hexagonal Ti3Co3GeSi2 (space group P-62m)
functional: GGA-PBE
density of states within about 0.2 eV of the Fermi energy: 0.769 states/eV per atom
degree of spin polarisation around EF: 1.63 %
maximum local spin moment: 0.061 μ_B

orthorhombic RbRu2Ge2 (space group Fddd)
functional: GGA-PBE
remark: doubtful
density of states within about 0.2 eV of the Fermi energy: 0.500 states/eV per atom

cubic gold (space group Fm-3m), 8 GPa
functional: GGA-PBEsol
density of states within about 0.2 eV of the Fermi energy: 0.277 states/eV per atom
mean Fermi velocity ⟨vF⟩: 13.54 10⁵ m/s
direction-averaged Drude plasma frequency: 9.115 eV
orientation-averaged ρλ product: 8.145 10⁻¹⁶ Ω m²
expt.: Au (Fm-3m) at ambient pressure: plasma energy 8.6 eV (Drude model)

orthorhombic TiWO5 (space group Amm2), under biaxial strain of +2.4% in the (010) plane
functional: PBEsol+U
remark: doubtful
density of states within about 0.2 eV of the Fermi energy: 0.092 states/eV per atom

hexagonal TaNbCN (space group P63mc)
functional: GGA-PBEsol
density of states within about 0.2 eV of the Fermi energy: 0.304 states/eV per atom

NbMoCN (space group P3m1), +2.4% biaxial strain in the (0001) plane, other dimensions held
functional: GGA-PBE
density of states within about 0.2 eV of the Fermi energy: 0.386 states/eV per atom
total energy per atom referenced to zero strain: 25.35 meV atom⁻¹
direction-averaged in-plane stress σip (positive for tension): 14.91 GPa

orthorhombic TiNbGe4 (space group F222)
functional: SCAN
density of states within about 0.2 eV of the Fermi energy: 0.321 states/eV per atom

β-molybdenum diboride
functional: revPBE
density of states within about 0.2 eV of the Fermi energy: 0.309 states/eV per atom

ZrWMo2N4 (space group P2/m)
functional: GGA-PBE
density of states within about 0.2 eV of the Fermi energy: 0.448 states/eV per atom

1T-titanium diselenide (space group P-3m1)
functional: r²SCAN+rVV10
density of states within about 0.2 eV of the Fermi energy: 0.202 states/eV per atom
mean Fermi velocity ⟨vF⟩: 3.425 10⁵ m/s

monoclinic ordered Zr0.5Ti0.5SSe (space group Pm), under biaxial strain of +2.4% in the (100) plane
functional: PBE+D3(BJ)
remark: doubtful
density of states within about 0.2 eV of the Fermi energy: 0.091 states/eV per atom

Ge3C (space group C2/m), +1% biaxial strain in the (010) plane
functional: r²SCAN
density of states within about 0.2 eV of the Fermi energy: 0.049 states/eV per atom
total energy per atom referenced to zero strain: 2.551 meV atom⁻¹
direction-averaged in-plane stress σip (positive for tension): 2.387 GPa